First-principles data

TiLi2K2Se4 (space group C222) | r2SCAN+D3(BJ)-ATM (remark: without LO-TO splitting) | highest phonon wavenumber at q = 0 (without LO–TO splitting): 464 cm^-1
Zn6ScY (space group P4/mmm) | HSE06 (remark: without LO-TO splitting) | highest phonon wavenumber at q = 0 (without LO–TO splitting): 253 cm^-1